Compound	System	Functional	Remark	Result
amorphous InGaZnO4	O atom (bonded to 1 In and 2 Ga; to 2 In and 2 Ga without the defect; 3.62 Å from the defect) at interstitial H (charge +1; as a hydroxyl; nearest metals Zn at 2.2 Å, Zn at 2.4 Å, Zn at 2.7 Å, In at 2.7 Å and In at 2.9 Å)	DFT-r2SCAN	such values missed their lab check; a learned potential made the glass	quadrupole coupling C_Q of ¹⁷O -3.26 MHz; field-gradient asymmetry η 0.67
amorphous In-Ga-Zn oxide (In:Ga:Zn = 1:3:2)	O atom (bonded to 2 Ga and 1 Zn at 1.80 to 1.92 Å), defect-free, quenched sample 2	HSE06 on r2SCAN geometries	such values missed their lab check; a learned potential made the glass	quadrupole coupling C_Q of ¹⁷O 5.55 MHz
non-crystalline In–Ga–Zn oxide with [In]:[Ga]:[Zn] = 2:1:1	O atom (bonded to 2 Ga and 1 Zn; 3.89 Å from the defect) at interstitial H (charge +1; as a hydroxyl; nearest metals Zn at 2.3 Å, Ga at 2.4 Å, Zn at 2.9 Å, Zn at 3.0 Å and In at 3.0 Å)	DFT-r2SCAN	such values missed their lab check; a learned potential made the glass; the structure isn't a minimum in HSE06	quadrupole coupling C_Q of ¹⁷O 4.86 MHz; field-gradient asymmetry η 0.13
non-crystalline In–Ga–Zn oxide with [In]:[Ga]:[Zn] = 1:3:6	O atom (bonded to 3 Ga; 3.11 Å from the defect) at an O vacancy (charge +2; the missing O was bonded to 1 Ga and 2 Zn; nearest metals Zn at 1.9 Å, Ga at 2.4 Å, Zn at 2.5 Å, Ga at 2.8 Å and Zn at 3.6 Å)	DFT-r2SCAN	such values missed their lab check; a learned potential made the glass	quadrupole coupling C_Q of ¹⁷O 5.29 MHz; field-gradient asymmetry η 0.52